Crystal, Symmetry, Theory, Remark, Enthalpy of formation [eV atom⁻¹], observed
AlAu3, Immm, HSE06, doubtful: it includes the strain energy of another functional's geometry, -0.24, -
Mg2GeS4, Fd-3m, LDA, doubtful: it includes the strain energy of another functional's geometry, -1.02, -
Ca4P2ClI, R-3m, BLYP, -, -1.81, -
Cs3K3H4F2, C2, SevenNet-0 (machine-learned potential), -, -0.96, -
C40 niobium disilicide, P6422, r2SCAN, -, -0.54, "formation enthalpy -138 kJ/mol, or -0.477 eV/atom (298 K)"
Ga2Cr2Y, I4/mmm, PBEsol, -, -0.16, -
ZnCo2Mn, Fm-3m, PBEsol, -, 0.00, -
Ru6TiScB, P4/nmm, r2SCAN, -, -0.31, -